HISS run on a Si dangling bond (backed by two O and one Si) near the interface of SiO2 on Si0.75Ge0.25(110) strained to Si, 1.4 Å into the amorphous SiO2 from interface 1, total charge 0, reaction: Si• + H2S → Si-SH + H (remark: one path at one site in one model; the bonds that change differ from those named; the released atom ends up bonded, not free; an end point may not be fully relaxed; more than one step, with one saddle converged; the path dips below its start; not checked against measurements) finished: forward barrier = 0.30 eV
r2SCAN on HSE06 geometries run on zircon-type ZrSiO4, complex of O-site N and Zr-site La (N_O–La_Zr), charge +1, spin 1/2, about C1 symmetry, nucleus: Zr with 8 O at 2.08 to 2.33 Å, 4.25 Å from the atom with the most spin (remark: a lower, rearranged state exists; the isotropic part is numerically unsure by about 3 MHz; the isotropic part lacks core polarization; in a test radical the isotropic part was over 25% off the all-electron value) finished: isotropic ⁹¹Zr hyperfine coupling a = -10.9 MHz
rev-vdW-DF2 run on α-cristobalite SiO2(101) with a single-silanol density of 4.9 nm⁻², band of the bend of OH bonded to Si (mixed with the Si-O stretch of OH bonded to Si; motion of the slab's own bonds; the 2nd highest in wavenumber of 3 such; one mode per cell) at the reacting site before the step Ge-O-H* + Hf(NMe2)4 → Ge-O-Hf(NMe2)3* + HNMe2 (earlier: GeCl4 binds at O-H and loses Cl as HCl, then H2O replaces the grafted group's Cl with OH, releasing HCl (three times)), cell area 1.6 nm² (remark: such values missed their lab check in r2SCAN+rVV10) finished: harmonic wavenumber = 988 cm-1
r²SCAN run on amorphous 1:1:2 indium-gallium-zinc oxide, O atom (bonded to 2 In and 2 Zn; 3.22 Å from the defect) at an O vacancy (charge +2; the missing O was bonded to 2 In and 2 Zn; nearest metals Zn at 2.3 Å, In at 2.3 Å, In at 2.3 Å, Zn at 2.8 Å and Zn at 3.2 Å) (remark: not checked against measurements; a learned potential made the glass; without the cell's charged background, about 0.2 eV higher per unit of positive charge; with the core hole its sign may differ) finished: initial-state O 1s binding-energy shift (relative to its element's mean in the defect-free film) = 0.30 eV, initial-state O 1s binding-energy shift (relative to the same atom without the defect) = 0.30 eV
optB88-vdW//rev-vdW-DF2 run on reaction N2H4* → 2 NH2* on Ru(10-15) precovered with 2.2 tmm per nm², 1.35 nm² cell, tmm: trimethylenemethane (remark: the same calculation in rev-vdW-DF2 missed its lab check on clean surfaces' barriers; the layer has a lower arrangement that the search missed; counts from the reactant's rearranged layer; the search may have missed a lower arrangement of the layer) finished: reverse activation barrier from the separately adsorbed products = 3.01 eV, energy of the transition state less that on the clean surface, both relative to the gas = 0.37 eV
GGA-PBEsol run on hydroxyl-terminated monoclinic HfO2(-111) with 2.3 terminal and 2.3 bridged OH per nm², band of the Hf-O stretch of OH bonded to two Hf (one mode per cell) at the reacting site before the step O-MoF5* + H2O → O-MoF4(OH)* + HF (earlier: MoF6 binds at O-H and loses F as HF), cell area 1.3 nm² (remark: such values missed their lab check in r2SCAN+rVV10; other bonds also changed, which the equation doesn't show; less sure, as it couples to atoms that were held) finished: harmonic wavenumber = 518 cm-1
r²SCAN run on GaAlAs2:C (P-4m2, 12.5% of Ga sites, [C] = 1.4×10²¹ cm⁻³), ordered alloy, periodic dopants in charge state q = 0, undoped lattice parameters from r2SCAN, w/o SOC (remark: not checked against measurements; its carriers are neither clearly free nor bound) finished: shift of the valence band edge on doping (aligned at the host's cores) = -0.020 eV, spectral weight kept by the valence band edge = 94 %, share of the valence band edge on C = 1.0 %
GGA-PBEsol run on H-saturated Si(100)-2×1 (two H per dimer, one on each Si), band of the rock of CH3 bonded to C (mixed with the C-C stretch of CH3 bonded to C; rock of CH2 bonded to C and N; the higher in wavenumber of 2 such; 7 modes per cell) at the reacting site after the step Si-H* + Hf(NEt2)4 → Si-Hf(NEt2)3* + HNEt2, cell area 1.2 nm² (remark: not checked against measurements; the product may have lower forms) finished: infrared intensity (per cell, field normal to the surface) = 3.6 km/mol